DFT results

According to DFT (r2SCAN), the recoil ejection of GeBr from the surface of initially bare Ge(100), with buckled dimers (p(2×2)), then modified (added HBr: 0.8 per nm²) (kick along the outward normal to the group GeBr as a whole, which has 3 Ge-Ge bonds to the surface and whose Ge lies 2.23 Å below the highest atom, 1.28 nm² cell at 0 K) (remark: Bader's method divides the host's own bonds unreliably) has a Bader charge of the kicked Ge (before the kick) of 0.33 e and a mean Bader charge of the Ge bonded to it (before the kick) of 0.09 e.